Calculated properties

1. amorphous InGaZnO₄ with a low mass density of 5.53 g cm⁻³, O atom (neighbours Ga at 1.83 Å (which has 4 O), Zn at 1.91 Å (4 O), In at 2.13 Å (5 O); 3.3 Å from the defect) at an O vacancy holding one H (charge -1; as H on metal; the missing O was bonded to 1 Ga and 2 Zn; nearest metals Ga at 1.6 Å, Zn at 2.4 Å, Zn at 2.8 Å, Zn at 3.3 Å and Ga at 3.3 Å): r2SCAN ΔSCF (remark: not checked against measurements; a learned potential made the glass; metals trap two of the electrons, and in HSE06 such forms are almost never as stable as charge +1; without the cell's charged background, about 0.2 eV higher per unit of positive charge) E_B(O 1s) − ⟨E_B(O 1s, defect-free film)⟩ -0.51 eV
2. a single Rh adatom at a B step (with a triangular microfacet), with Mg in every second site of its edge, of Rh(111): DFT (PBEsol) (remark: the same calculation in r2SCAN+rVV10 missed its lab check on metal adatoms; the added element's arrangement is assumed; one such structure, met by chance) ΔE_ads relative to the free atom, after incorporation into or rearrangement of the surface -6.570 eV
3. (2×1) phase of H-covered Si(001), reaction H* + H* → H2(g) (recombinative desorption) at neighbouring atoms of two dimers in one row (Si-H and Ge-H), 2.36 nm² surface cell: HSE06-D3(BJ)//r2SCAN+rVV10 (remark: not checked against measurements) reaction energy to the separated products 2.05 eV, reaction energy with products still adsorbed 1.97 eV, energy cost of desorbing the gaseous product from the surface 0.08 eV
4. EtCpH adsorbed on Si-terminated IrSi(011) (axes b < a < c), EtCpH: 1-ethylcyclopentadiene: r2SCAN+rVV10//rev-vdW-DF2 (remark: the same calculation in rev-vdW-DF2 missed its lab check) adsorption energy, with more negative values meaning stronger binding -2.37 eV, formation energy ΔE_f with respect to gaseous CH₄ and H₂ 5.65 eV
5. Mo (110), bare, reaction RuCp2 → Ru(C5H5)* + C5H5* (RuCp2 = bis(cyclopentadienyl)ruthenium), 1.12 nm² supercell, gas pressure 10 Pa: transition-state theory on r2SCAN+rVV10 (remark: this method missed its lab check on sticking probabilities; a higher saddle may lie on the way; crowded by its periodic images; the adsorbed molecule has a nearly broken bond; with estimated vibrations) log10 of the first-order pre-exponential factor for reaction of the adsorbed species in s⁻¹ at 250 °C 12.4, log10(k/s⁻¹) from the adsorbed state at 250 °C 2.7
6. SiHMe3 adsorbed on dried amorphous SiO2, with strained, exposed Si and 1.4 free OH per nm², coverage 0.69 per nm², reacted: split into SiC3H9 (on O) and H (on Si), 1 Si-H bond opened: rev-vdW-DF2//r2SCAN+rVV10 (remark: the same calculation in r2SCAN+rVV10 missed its lab check; one small patch, and a learned potential made the glass; the surface is metastable, as it has a lower form; other products may be lower) E_ads for reactive adsorption from the gas phase (negative if exothermic) -2.80 eV
7. O₂ on Ru(0001) precovered with 1.3 ethylbenzene molecules per nm², 1.59 nm² cell, PhEt: ethylbenzene: RPBE//rev-vdW-DF2 (remark: the same calculation in rev-vdW-DF2 missed its lab check on clean surfaces; an adsorbed state may be short-lived) adsorption energy, with more negative values meaning stronger binding -1.27 eV
8. bare GaN(10-10), C atom (in C2H6N; bonded to 3 H and N; one of 2 alike) of the adsorbed product of the step SiMe3(NMe2) → SiMe3* + NMe2*, coverage 1.01 per nm²: r2SCAN ΔSCF on r2SCAN+rVV10 geometries (remark: not checked against measurements; the product may have lower forms) C 1s core-electron binding energy (CEBE) relative to that of C with 3 H and one N as bonded neighbours in the free Me3SiNMe2 molecule -1.28 eV, initial-state C 1s binding-energy shift vs. C bound to 3 H and N in gas-phase (dimethylamino)trimethylsilane (DMATMS) 0.22 eV, final-state component of the C 1s CLS vs C bonded to 3 H and N in Me3SiNMe2(g) -1.50 eV